Calculated properties

- α-cristobalite SiO2(101) surface with 4.9 single silanol groups/nm², reaction O-H* + AlH3(NEtMe2) → O-AlH2(NEtMe2)* + H2 (first ligand exchange), 1.63 nm² cell: r2SCAN+rVV10 vibrational zero-point contribution to the energy barrier from the adsorbed state -0.02 eV, change in zero-point energy from the separated reactants to the transition state 0.00 eV, zero-point energy correction to the adsorption energy before reaction 0.02 eV, ZPE contribution to ΔE_rxn (separated products relative to separated reactants) -0.17 eV
- H-terminated Si(111) (one H per surface Si atom), etch step (*Si)3Si• + C2F6(g) → (*Si)3SiF + CF3(CF2)(g) (the dangling bond taking F from C2F6), 1.15 nm² cell: r2SCAN+rVV10 zero-point energy term ΔZPE in the reaction barrier from the adsorbed state -0.07 eV, ΔE_ZPE of the transition state vs. separated reactants -0.06 eV, ZPE correction to the reactant adsorption energy 0.01 eV, ΔE_ZPE (separated reactants → separated products) -0.05 eV
- Si0.5Ge0.5(100)(2×1) with one F per dimer atom, etch step F(g) → F (on the site's own Si), with the surface's Si-Si parted (the first reaction of F• near the Si-Ge dimer bond of (*GeF)(*Si)2SiF), at a site where one Si atom starts bonded to F at 1.59, Si at 2.35, Si at 2.36, Ge at 2.47 Å, 1.22 nm² cell: r2SCAN+rVV10 (remark: its electronic state is in doubt; one random arrangement of the alloy; the etchant has already bound at the start; the saddle may be that of another motion) zero-point correction to the activation barrier (from an intermediate) -0.03 eV, ZPVE correction to the saddle-point energy relative to isolated reactants 0.02 eV
- Ge(111), with one H on each top Ge atom, etch step (*Ge)GeHF2 → *GeF + GeHF(g) (GeHF leaving), 1.25 nm² cell: r2SCAN+rVV10 (remark: the saddle covers only part of the step) ZPE correction to the activation barrier -0.05 eV